formula; symmetry; system; theory; remark; result
TaCo; P4/mmm; -; PBEsol+DMFT; -; "highest long-lived on-site d-electron moment in the paramagnetic (PM) phase 0.232 Bohr magnetons; highest instantaneous on-site magnetic moment of the d electrons 1.473 Bohr magnetons; quasiparticle mass enhancement 1.299"
Sc-Rh-In compound ScRh4In3; R-3m; -; PBEsol+DMFT; -; "highest long-lived on-site d-electron moment in the paramagnetic (PM) phase 0.065 Bohr magnetons; highest instantaneous on-site magnetic moment of the d electrons 1.153 Bohr magnetons; quasiparticle mass enhancement 1.105"
Re3VS4Te4; R3m; on the lattice of Re3SnS4Te4; PBEsol+DMFT; -; "highest long-lived on-site d-electron moment in the paramagnetic (PM) phase 0.163 Bohr magnetons; highest instantaneous on-site magnetic moment of the d electrons 1.775 Bohr magnetons; quasiparticle mass enhancement 1.073"
Ti-Nb-Ir-Al compound TiNb2Ir4Al; R-3m; -; PBEsol+DMFT; -; "highest long-lived on-site d-electron moment in the paramagnetic (PM) phase 0.141 Bohr magnetons; highest instantaneous on-site magnetic moment of the d electrons 1.692 Bohr magnetons; quasiparticle mass enhancement 1.075"
vanadium tungsten zirconium carbide (VWZr2C4); R-3m; -; PBEsol+DMFT; -; "highest long-lived on-site d-electron moment in the paramagnetic (PM) phase 0.169 Bohr magnetons; highest instantaneous on-site magnetic moment of the d electrons 1.735 Bohr magnetons; quasiparticle mass enhancement 1.095"
chromium molybdenum nitride (CrMoN2); P4/mmm; at 3 GPa; PBEsol+DMFT; -; "highest long-lived on-site d-electron moment in the paramagnetic (PM) phase 2.203 Bohr magnetons; highest instantaneous on-site magnetic moment of the d electrons 2.703 Bohr magnetons"
Fe-Co-Ni compound FeCoNi2; I4/mmm; +1.2% biaxial strain in the (001) plane; PBEsol+DMFT; -; "highest long-lived on-site d-electron moment in the paramagnetic (PM) phase 2.368 Bohr magnetons; highest instantaneous on-site magnetic moment of the d electrons 2.658 Bohr magnetons"
KPdAu3C6N6; P312; -; PBEsol+DMFT; -; "highest long-lived on-site d-electron moment in the paramagnetic (PM) phase 1.388 Bohr magnetons; highest instantaneous on-site magnetic moment of the d electrons 1.564 Bohr magnetons"
cobalt vanadium silicide (Co2VSi2); I4/mmm; -; PBEsol+DMFT; -; "highest long-lived on-site d-electron moment in the paramagnetic (PM) phase 0.744 Bohr magnetons; highest instantaneous on-site magnetic moment of the d electrons 2.085 Bohr magnetons; quasiparticle mass enhancement 1.620"
magnesium vanadium oxide (MgVO3); Cmcm; -; PBEsol+DMFT; -; "highest long-lived on-site d-electron moment in the paramagnetic (PM) phase 1.016 Bohr magnetons; highest instantaneous on-site magnetic moment of the d electrons 1.587 Bohr magnetons"
Mn-Co-Zn-In compound Mn4Co8ZnIn3; Pm-3m; -1% biaxial strain in the (110) plane; PBEsol+DMFT; -; "highest long-lived on-site d-electron moment in the paramagnetic (PM) phase 3.510 Bohr magnetons; highest instantaneous on-site magnetic moment of the d electrons 3.666 Bohr magnetons"
FePd4Si2; R-3m; on the lattice of FeRh4Si2; PBEsol+DMFT; -; "highest long-lived on-site d-electron moment in the paramagnetic (PM) phase 2.504 Bohr magnetons; highest instantaneous on-site magnetic moment of the d electrons 2.687 Bohr magnetons"
Mn-Ir-Pt compound MnIrPt6; I4/mmm; +1.2% biaxial strain in the (001) plane; PBEsol+DMFT; -; "highest long-lived on-site d-electron moment in the paramagnetic (PM) phase 4.290 Bohr magnetons; highest instantaneous on-site magnetic moment of the d electrons 4.361 Bohr magnetons"
SiMnSe4; C2/m; -0.5% biaxial strain in the (100) plane; PBEsol+DMFT; -; "highest long-lived on-site d-electron moment in the paramagnetic (PM) phase 3.121 Bohr magnetons; highest instantaneous on-site magnetic moment of the d electrons 3.360 Bohr magnetons"
iron platinum boride (Fe2PtB2); P4/mbm; on the lattice of Fe2NiB2; PBEsol+DMFT; -; "highest long-lived on-site d-electron moment in the paramagnetic (PM) phase 0.608 Bohr magnetons; highest instantaneous on-site magnetic moment of the d electrons 1.804 Bohr magnetons; quasiparticle mass enhancement 1.715"
CaIrCoSi2; F222; F222 order; PBEsol+DMFT; -; "highest long-lived on-site d-electron moment in the paramagnetic (PM) phase 0.097 Bohr magnetons; highest instantaneous on-site magnetic moment of the d electrons 1.353 Bohr magnetons; quasiparticle mass enhancement 1.136"
Cr-Mg-Ga compound Cr4MgGa; P4/nmm; -; PBEsol+DMFT; not the ground state; "highest long-lived on-site d-electron moment in the paramagnetic (PM) phase 1.200 Bohr magnetons; highest instantaneous on-site magnetic moment of the d electrons 2.470 Bohr magnetons; quasiparticle mass enhancement 1.858"
BaIrRhO6; P-31m; -; PBEsol+DMFT; -; "highest long-lived on-site d-electron moment in the paramagnetic (PM) phase 0.223 Bohr magnetons; highest instantaneous on-site magnetic moment of the d electrons 1.388 Bohr magnetons; quasiparticle mass enhancement 1.070"
Fe-Ga-Tl compound Fe6GaTl; P4/mmm; -0.75% biaxial strain in the (001) plane; PBEsol+DMFT; -; "highest long-lived on-site d-electron moment in the paramagnetic (PM) phase 1.967 Bohr magnetons; highest instantaneous on-site magnetic moment of the d electrons 2.405 Bohr magnetons"
NbSn3S5Se3; Cm; -; PBEsol+DMFT; -; "highest long-lived on-site d-electron moment in the paramagnetic (PM) phase 0.307 Bohr magnetons; highest instantaneous on-site magnetic moment of the d electrons 1.668 Bohr magnetons; quasiparticle mass enhancement 1.126"
Cs2KCoF6; Fm-3m; -; PBEsol+DMFT; -; "highest long-lived on-site d-electron moment in the paramagnetic (PM) phase 3.819 Bohr magnetons; highest instantaneous on-site magnetic moment of the d electrons 3.840 Bohr magnetons"
V-Al-Fe compound VAl2Fe; I4/mmm; -; PBEsol+DMFT; -; "highest long-lived on-site d-electron moment in the paramagnetic (PM) phase 1.263 Bohr magnetons; highest instantaneous on-site magnetic moment of the d electrons 2.183 Bohr magnetons; quasiparticle mass enhancement 2.617"
Ti-Nb-Co-Cu compound TiNb3Co7Cu; R3m; -; PBEsol+DMFT; -; "highest long-lived on-site d-electron moment in the paramagnetic (PM) phase 0.259 Bohr magnetons; highest instantaneous on-site magnetic moment of the d electrons 1.761 Bohr magnetons; quasiparticle mass enhancement 1.373"
Mn-Co-In compound Mn2CoIn; F-43m; -; PBEsol+DMFT; -; "highest long-lived on-site d-electron moment in the paramagnetic (PM) phase 3.264 Bohr magnetons; highest instantaneous on-site magnetic moment of the d electrons 3.487 Bohr magnetons"
Ta-Ni compound Ta7Ni; I4/mmm; -; PBEsol+DMFT; -; "highest long-lived on-site d-electron moment in the paramagnetic (PM) phase 0.042 Bohr magnetons; highest instantaneous on-site magnetic moment of the d electrons 1.083 Bohr magnetons; quasiparticle mass enhancement 1.025"
vanadium chromium boride (V2CrB6); P6/mmm; -; PBEsol+DMFT; -; "highest long-lived on-site d-electron moment in the paramagnetic (PM) phase 0.715 Bohr magnetons; highest instantaneous on-site magnetic moment of the d electrons 2.012 Bohr magnetons; quasiparticle mass enhancement 1.610"
HfMnRhFe; F-43m; -; PBEsol+DMFT; -; "highest long-lived on-site d-electron moment in the paramagnetic (PM) phase 3.677 Bohr magnetons; highest instantaneous on-site magnetic moment of the d electrons 3.820 Bohr magnetons"
LiNbPt2; P4/mmm; -; PBEsol+DMFT; -; "highest long-lived on-site d-electron moment in the paramagnetic (PM) phase 0.147 Bohr magnetons; highest instantaneous on-site magnetic moment of the d electrons 1.724 Bohr magnetons; quasiparticle mass enhancement 1.070"
HfTiSe2Te2; P3m1; -; PBEsol+DMFT; -; "highest long-lived on-site d-electron moment in the paramagnetic (PM) phase 0.102 Bohr magnetons; highest instantaneous on-site magnetic moment of the d electrons 1.500 Bohr magnetons; quasiparticle mass enhancement 1.104"
1T-NiTe2; P-3m1; -; PBEsol+DMFT; -; "highest long-lived on-site d-electron moment in the paramagnetic (PM) phase 0.075 Bohr magnetons; highest instantaneous on-site magnetic moment of the d electrons 1.005 Bohr magnetons; quasiparticle mass enhancement 1.133"
MnCo3; P63/mmc; +2% biaxial strain in the (0001) plane; PBEsol+DMFT; -; "highest long-lived on-site d-electron moment in the paramagnetic (PM) phase 1.365 Bohr magnetons; highest instantaneous on-site magnetic moment of the d electrons 2.451 Bohr magnetons; quasiparticle mass enhancement 2.060"
BaMnBi2O8; C2/m; -; PBEsol+DMFT; -; "highest long-lived on-site d-electron moment in the paramagnetic (PM) phase 2.898 Bohr magnetons; highest instantaneous on-site magnetic moment of the d electrons 3.115 Bohr magnetons"